Simulation summary

TiO2 (P3221) | DFT-PBEsol (remark: doubtful) | m_h* (harmonic average over directions): 1.669 mₑ [measured: TiO2 (anatase, I41/amd): hole mass = 0.8 m_e]
Li2GaAlO4 (C2/m), +2% biaxial strain in the (001) plane | DFT-PBE (remark: doubtful) | m_h* (harmonic average over directions): 1.281 mₑ
trigonal TiSiC2 (P3m1), biaxially strained by +2% in the (0001) plane | DFT (LDA) | m_h* (harmonic average over directions): 1.400 mₑ | elastic strain energy: 10.65 meV/atom | average in-plane stress (σ_xx + σ_yy)/2 (tensile > 0): 7.178 GPa
trigonal Cu2GaAlO4 (P-3m1), biaxially strained by -1% in the (0001) plane | DFT (LDA) (remark: doubtful) | m_h* (harmonic average over directions): 1.384 mₑ
rhombohedral InGa2N3 (R3) | PBE+D3(BJ) | m_h* (harmonic average over directions): 0.283 mₑ
tetragonal BVO4 (I-4) | DFT-r2SCAN | m_h* (harmonic average over directions): 2.472 mₑ
orthorhombic CsPbBr2I (Amm2) | PBE+D3 | m_h* (harmonic average over directions): 0.134 mₑ
tetragonal NaCa2V3O10 (P4/mmm) | DFT-r2SCAN | m_h* (harmonic average over directions): 1.678 mₑ
orthorhombic Al2B4N3As3 (Amm2) | DFT (LDA) (remark: doubtful: the gap is so narrow that the bands may be inverted) | m_h* (harmonic average over directions): 0.488 mₑ
W2Se3S, sheet, isotropic in-plane strain of +2% | r²SCAN+rVV10 (remark: doubtful) | m_h* (harmonic average over directions): 2.204 mₑ
tetragonal SrSnO3 (I4/mcm) | DFT-PBEsol (remark: doubtful) | m_h* (harmonic average over directions): 1.910 mₑ
LaTiNO2 (Pmma) | RPBE | m_h* (harmonic average over directions): 0.463 mₑ
orthorhombic LiInSn2O6 (Pmm2) | DFT-PBE (remark: doubtful) | m_h* (harmonic average over directions): 3.449 mₑ
orthorhombic Ba4Ti2PtO10 (Cmce), +3% uniaxial strain parallel to [010] | DFT-r2SCAN (remark: doubtful) | m_h* (harmonic average over directions): 2.970 mₑ
Zn5SSe4 (R3m), -0.5% biaxial strain in the (0001) plane | PBE+D3(BJ) | m_h* (harmonic average over directions): 0.271 mₑ
rhombohedral Pb4SnS4Se (R3m) | DFT-PBE (remark: doubtful: the gap is so narrow that the bands may be inverted) | m_h* (harmonic average over directions): 0.114 mₑ
Sr3ZrTi2O9 (P-3m1) | DFT-PBEsol (remark: doubtful) | m_h* (harmonic average over directions): 1.185 mₑ
monoclinic Ga2AlPAs2 (Pm), biaxially strained by +2% in the (001) plane | DFT-PBEsol | m_h* (harmonic average over directions): 0.159 mₑ | elastic strain energy: 8.998 meV/atom | average in-plane stress (σ_xx + σ_yy)/2 (tensile > 0): 3.217 GPa
trigonal CdZn3S4 (P3m1), biaxially strained by +1% in the (0001) plane | PW91 | m_h* (harmonic average over directions): 0.468 mₑ
cubic Ba4HfZr3O12 (Im-3m) | DFT (LDA) (remark: doubtful) | m_h* (harmonic average over directions): 1.148 mₑ
tetragonal LiInO2 (lithium indium oxide) (P41212) | optB88-vdW | m_h* (harmonic average over directions): 1.217 mₑ
monoclinic InAl2GaPAs3 (Pm) | DFT-PBE (remark: doubtful) | m_h* (harmonic average over directions): 0.151 mₑ
rhombohedral Na2BiVO6 (R3) | DFT-PBEsol | m_h* (harmonic average over directions): 3.808 mₑ
tetragonal CdSnO2 (P4/nmm), at a pressure of 3 GPa | DFT (LDA) | m_h* (harmonic average over directions): 0.768 mₑ